| Formula | Case | Theory | Remark | Result |
|---|---|---|---|---|
| the aqueous cleavage of the Si-O bond of Si(OH)3-OSi(CH3)3 (a cluster model of a silylated oxide or low-k film) by water (helped by H3PO4) | 3 further explicit waters, etchant at 1 mol/L, associative path | ωB97M-V/SMD//B3LYP-D4 | this method missed its lab check | maximum Gibbs energy rise from the reactants or any minimum to a later transition state at 25 °C 82.2 kJ mol⁻¹; log10 of the Eyring rate constant per bond (s⁻¹) at 25 °C and 1 M etchant -1.6; dilute-limit log k at 25 °C (k = second-order Eyring rate constant per bond in M⁻¹ s⁻¹) -1.6 |
| the aqueous cleavage of the Ge-H bond of GeH2(SiH3)-H (a cluster model of SiGe) by water (helped by H3PO4) | 3 further explicit waters, etchant at 1 mol/L, direct path with no adduct | PBE0-D3(BJ)/SMD//B3LYP-D4 | this method missed its lab check; ωB97M-V's barriers for Ge and SiGe are far above those from measured etch rates | maximum Gibbs energy rise from the reactants or any minimum to a later transition state at 25 °C 148.6 kJ mol⁻¹; log10 of the Eyring rate constant per bond (s⁻¹) at 25 °C and 1 M etchant -13.2 |
| the aqueous cleavage of the In-O bond of In(OH)2(H2O)-OIn(OH)2(H2O) (a cluster model of In2O3) by H3PO4 | 3 further explicit waters, etchant at 1 mol/L, a path on which the metal first binds the new group | PBE0-D3(BJ)/SMD//B3LYP-D4 | this method missed its lab check; the metal has fewer neighbors than in many solids, so may react far more easily than its film; the metal may hold too few waters; ωB97M-V's barriers on metals are below measured ones; forms with a further bridge, which can be much lower, were left out | maximum Gibbs energy rise from the reactants or any minimum to a later transition state at 25 °C 46.3 kJ mol⁻¹; log10 of the Eyring rate constant per bond (s⁻¹) at 25 °C and 1 M etchant 4.7 |
| Si–N bond cleavage by aqueous HF<sub>2</sub>⁻ in the silicon nitride cluster model Si(OH)<sub>3</sub>-NHSi(NH<sub>2</sub>)<sub>3</sub> | 3 further explicit waters, etchant at 1 mol/L, associative path | ωB97M-V/SMD//B3LYP-D4 | this method missed its lab check; ωB97M-V's Si-N barriers are far below those from measured etch rates | maximum Gibbs energy rise from the reactants or any minimum to a later transition state at 25 °C 57.6 kJ mol⁻¹; log10 of the Eyring rate constant per bond (s⁻¹) at 25 °C and 1 M etchant 2.7; dilute-limit log k at 25 °C (k = second-order Eyring rate constant per bond in M⁻¹ s⁻¹) 3.5 |
| aqueous cleavage of the Si-H bond of Si(OSiH3)(SiH3)2-H (a cluster model of silicon's native oxide) by acid hydrolysis with H3O⁺ | 3 further explicit waters, etchant at 1 mol/L, an alternative to the lowest path found, associative path | PBE0-D3(BJ)/SMD//B3LYP-D4 | this method missed its lab check; a structure keeps a stray imaginary mode; probably too high, as the hydronium must stay beside the bond | maximum Gibbs energy rise from the reactants or any minimum to a later transition state at 25 °C 127.0 kJ mol⁻¹ |
| the aqueous cleavage of the Zn-O bond of Zn(OH)(H2O)2-OGa(OH)2(H2O) (a cluster model of an oxide of In, Ga, Zn or Sn, such as IGZO or ITO) by HF with H3O⁺ | 3 further explicit waters, etchant at 1 mol/L, its parts already together, an alternative to the lowest path found, a path on which the metal first binds the new group | r²SCAN-D4/SMD//B3LYP-D4 | this method missed its lab check; the metal has fewer neighbors than in many solids, so may react far more easily than its film; the metal may hold too few waters; ωB97M-V's barriers on metals are below measured ones; forms with a further bridge, which can be much lower, were left out | maximum Gibbs energy rise from the reactants or any minimum to a later transition state at 25 °C 33.3 kJ mol⁻¹ |
| aqueous etch step in which water breaks the Si-O bond of the Ga-silicate cluster Si(OH)<sub>3</sub>-OGa(OH)<sub>2</sub>(H<sub>2</sub>O) with the aid of H<sub>3</sub>PO<sub>4</sub> | 3 further explicit waters, etchant at 1 mol/L, an alternative to the lowest path found, associative path | ωB97M-V/SMD//B3LYP-D4 | this method missed its lab check; the metal has fewer neighbors than in many solids, so may react far more easily than its film; the metal may hold too few waters; forms with a further bridge, which can be much lower, were left out | maximum Gibbs energy rise from the reactants or any minimum to a later transition state at 25 °C 64.5 kJ mol⁻¹ |
| the aqueous cleavage of the Al-N bond of AlCl2(H2O)-NH2 (a cluster model of AlN) by acid hydrolysis with H3O⁺ | 3 further explicit waters, etchant at 1 mol/L, hydrolysis | ωB97M-V/C-PCM//B3LYP-D4 | this method missed its lab check; the metal has fewer neighbors than in many solids, so may react far more easily than its film; the metal may hold too few waters; ωB97M-V's barriers on metals are below measured ones | maximum Gibbs energy rise from the reactants or any minimum to a later transition state at 25 °C 61.9 kJ mol⁻¹; log10 of the Eyring rate constant per bond (s⁻¹) at 25 °C and 1 M etchant 1.9 |
| acid hydrolysis of the Ge–O bond in the GeO<sub>2</sub> cluster model Ge(OH)<sub>3</sub>-OGe(OH)<sub>3</sub> by aqueous H<sub>3</sub>O⁺ | 2 further explicit waters, etchant at 1 mol/L, associative path | r²SCAN-D4/SMD//B3LYP-D4 | this method missed its lab check; probably too high, as the hydronium must stay beside the bond | maximum Gibbs energy rise from the reactants or any minimum to a later transition state at 25 °C 38.5 kJ mol⁻¹; log10 of the Eyring rate constant per bond (s⁻¹) at 25 °C and 1 M etchant 6.0 |
| Si–N bond cleavage by aqueous HF<sub>2</sub>⁻ in the silicon nitride cluster model Si(NH<sub>2</sub>)<sub>2</sub>F-NHSiH<sub>3</sub> | 6 further explicit waters, etchant at 1 mol/L, associative path | r²SCAN-D4/SMD//B3LYP-D4 | this method missed its lab check; probably overstates the barrier, as another protonated group would leave first; another path, with a much lower barrier, may be taken instead; ωB97M-V's Si-N barriers are far below those from measured etch rates | ΔG‡(25 °C, largest rise from reactants or any earlier minimum, incl. off-path) 65.4 kJ mol⁻¹; log10 of the Eyring rate constant per bond (s⁻¹) at 25 °C and 1 M etchant 1.3 |
| breaking of the Ga-O bond in a cluster model of Ga<sub>2</sub>O<sub>3</sub>, Ga(OH)<sub>2</sub>(H<sub>2</sub>O)-OGa(OH)<sub>2</sub>(H<sub>2</sub>O), on reaction with H<sub>3</sub>PO<sub>4</sub> in the aqueous phase | 3 further explicit waters, etchant at 1 mol/L, a path on which the metal first binds the new group | ωB97M-V/C-PCM//B3LYP-D4 | this method missed its lab check; the metal has fewer neighbors than in many solids, so may react far more easily than its film; the metal may hold too few waters; ωB97M-V's barriers on metals are below measured ones; forms with a further bridge, which can be much lower, were left out | maximum Gibbs energy rise from the reactants or any minimum to a later transition state at 25 °C 35.2 kJ mol⁻¹; log10 of the Eyring rate constant per bond (s⁻¹) at 25 °C and 1 M etchant 6.6 |
| Si–Ge bond oxidation in SiH<sub>2</sub>(GeH<sub>3</sub>)-GeH<sub>3</sub> (SiGe model cluster) by aqueous HO<sub>2</sub>⁻ | no further explicit waters, etchant at 1 mol/L, an alternative to the lowest path found, multistep oxidation | DLPNO-CCSD(T)/CBS//B3LYP-D4 plus ωB97M-V/SMD solvation | this method missed its lab check; rough, as a constrained structure stands in for a saddle; with so few waters the barrier may be far off; ωB97M-V's barriers for Ge and SiGe are far above those from measured etch rates | maximum Gibbs energy rise from the reactants or any minimum to a later transition state at 25 °C 37.8 kJ mol⁻¹ |
| aqueous cleavage of the Si-O bond of Si(SiH3)3-OH (a cluster model of silicon) by acid hydrolysis with H3O⁺ | 3 further explicit waters, etchant at 1 mol/L, an alternative to the lowest path found, direct path with no adduct | DLPNO-CCSD(T)/CBS//B3LYP-D4 plus ωB97M-V/SMD solvation | this method missed its lab check; probably too high, as the hydronium must stay beside the bond | maximum Gibbs energy rise from the reactants or any minimum to a later transition state at 25 °C 81.7 kJ mol⁻¹ |
| aqueous cleavage of the Si-Si bond of SiH-Si at a corner of a ten-atom cage cut from silicon and capped with H, as on a (111) face (a cluster model of silicon) by water (helped by H3PO4) | 3 further explicit waters, etchant at 1 mol/L, an alternative to the lowest path found, associative path | LC-ωPBE-D3(BJ)/SMD//B3LYP-D4 | this method missed its lab check | maximum Gibbs energy rise from the reactants or any minimum to a later transition state at 25 °C 177.7 kJ mol⁻¹ |
| the aqueous cleavage of the Si-O bond of Si(OH)2F-OH by F⁻ with NH4⁺ | 3 further explicit waters, etchant at 1 mol/L, its parts already together, an alternative to the lowest path found, associative path | ωB97M-V/C-PCM//B3LYP-D4 | this method missed its lab check | maximum Gibbs energy rise from the reactants or any minimum to a later transition state at 25 °C 46.2 kJ mol⁻¹ |
| wet-etch reaction in which aqueous HF<sub>2</sub>⁻ breaks the Si-Si bond of silicon modeled as a Si(OH)<sub>3</sub>-Si(SiH<sub>3</sub>)<sub>3</sub> cluster | 3 further explicit waters, etchant at 1 mol/L, associative path | LC-ωPBE-D3(BJ)/SMD//B3LYP-D4 | this method missed its lab check | maximum Gibbs energy rise from the reactants or any minimum to a later transition state at 25 °C 59.0 kJ mol⁻¹; log10 of the Eyring rate constant per bond (s⁻¹) at 25 °C and 1 M etchant 2.5 |